First-principles data

We ran DFT (r2SCAN) on the orthorhombic Bi3SmO4Cl4 (010) surface in Pmm2 and found that its surface energy is 0.68 J/m2.
We ran r2SCAN+rVV10 on a (10-12) slab of trigonal W(N3)6 (tungsten hexaazide) in P-3 (remark: perhaps lowered by a distortion) and found that its surface energy is 0.15 J/m2.
We ran DFT (r2SCAN) on the (107) surface of W2Mo3 in I4/mmm and found that its surface energy is 3.41 J/m2.
When the (011) surface of B19 MoIr in Pmma is calculated with DFT (r2SCAN), the surface energy is 2.92 J/m2.
When the (010) surface of Ho2TeSe2 in Immm is calculated with r2SCAN+rVV10, the surface energy is 0.53 J/m2.
We ran r2SCAN+rVV10 on a (310) slab of zircon (ZrSiO4) and found that its surface energy is 1.52 J/m2.
We ran DFT (PBEsol) on the (411) surface of Zr3P in P42/n and found that its surface energy is 1.96 J/m2.
When the hexagonal Ga3MgSc5 (0001) surface in P6_3/mcm is calculated with DFT (r2SCAN), the surface energy is 1.41 J/m2.
When the hexagonal Zr3N (20-21) surface in P6_3/mmc is calculated with DFT (r2SCAN), the surface energy is 1.85 J/m2.
We ran r2SCAN+rVV10 on the tetragonal MgCu2GeTe4 (110) surface in I-42m (remark: may be polar) and found that its surface energy is 0.55 J/m2.
We ran r2SCAN+rVV10 on the orthorhombic Ag2Tl2GeTe4 (110) surface in Ibam and found that its surface energy is 0.33 J/m2.
We ran DFT (r2SCAN) on the (102) surface of HfAl in Pnma and found that its surface energy is 1.92 J/m2.